| compound | case | functional | remark | negative of the energy of occupied level 1 relative to vacuum, counted from the highest, degenerate levels grouped [eV] | negative of the energy of occupied level 2 relative to vacuum, counted from the highest, degenerate levels grouped [eV] | negative of the energy of occupied level 3 relative to vacuum, counted from the highest, degenerate levels grouped [eV] | negative of the energy of occupied level 4 relative to vacuum, counted from the highest, degenerate levels grouped [eV] | negative of the energy of occupied level 5 relative to vacuum, counted from the highest, degenerate levels grouped [eV] | negative of the energy of occupied level 6 relative to vacuum, counted from the highest, degenerate levels grouped [eV] |
|---|---|---|---|---|---|---|---|---|---|
| gaseous PdCpH | name: (cyclopentadienyl)hydridopalladium | G0W0@ωB97X-D3(BJ)//ωB97X-D3(BJ) | not checked against measurements | 7.6 | 8.4 | 9.7 | 10.5 | 10.6 | 12.0 |
| gaseous Hf(iPr)(NMe2)3 | name: tris(dimethylamido)(isopropyl)hafnium | G0W0@ωB97X-D3(BJ)//ωB97X-D3(BJ) | not checked against measurements | 7.9 | 8.4 | 11.0 | 11.0 | 11.3 | 11.4 |
| gaseous MnBr(CO)5 | name: bromopentacarbonylmanganese | G0W0@ωB97X-D3(BJ)//ωB97X-D3(BJ) | not checked against measurements | 8.8 | 9.4 | 9.9 | 10.5 | 15.0 | 15.3 |
| gaseous NbO2Cl | name: chlorodioxoniobium | G0W0@ωB97X-D3(BJ)//ωB97X-D3(BJ) | not checked against measurements | 11.3 | 11.7 | 11.9 | 12.3 | 12.8 | 13.5 |
| gaseous PMe2(NHtBu) | name: (tert-butylamino)dimethylphosphine | G0W0@ωB97X-D3(BJ)//ωB97X-D3(BJ) | - | 8.6 | 8.8 | 11.6 | 12.3 | 12.4 | 13.2 |
| gaseous TiMeCl3 | name: trichloro(methyl)titanium | G0W0@ωB97X-D3(BJ)//ωB97X-D3(BJ) | not checked against measurements | 11.1 | 11.8 | 12.1 | 12.7 | 13.2 | 13.7 |
| gaseous HfFCl2 | name: dichlorofluorohafnium | G0W0@ωB97X-D3(BJ)//ωB97X-D3(BJ) | not checked against measurements | 8.1 | 12.4 | 12.6 | 13.2 | 13.9 | 15.5 |
| gaseous c-C4F7 | name: heptafluorocyclobutyl radical | G0W0@ωB97X-D3(BJ)//ωB97X-D3(BJ) | not checked against measurements | 10.8 | 12.6 | 14.6 | 14.9 | 15.8 | 16.3 |
| gaseous B(vinyl)2 | name: divinylboron | G0W0@ωB97X-D3(BJ)//ωB97X-D3(BJ) | not checked against measurements | 6.5 | 9.8 | 10.3 | 10.9 | 11.4 | 12.5 |
| gaseous TiCl4(PH3) | name: tetrachloro(phosphine)titanium | G0W0@ωB97X-D3(BJ)//ωB97X-D3(BJ) | not checked against measurements | 10.4 | 11.2 | 11.6 | 12.4 | 12.8 | 13.1 |
| gaseous AlMe(dmae) | name: (2-dimethylaminoethoxo)(methyl)aluminium | G0W0@ωB97X-D3(BJ)//ωB97X-D3(BJ) | not checked against measurements | 6.3 | 9.4 | 9.7 | 10.1 | 10.4 | 10.6 |
| gaseous TaCl3Br | name: bromotrichlorotantalum | G0W0@ωB97X-D3(BJ)//ωB97X-D3(BJ) | not checked against measurements | 7.5 | 11.4 | 11.6 | 12.1 | 12.5 | 12.8 |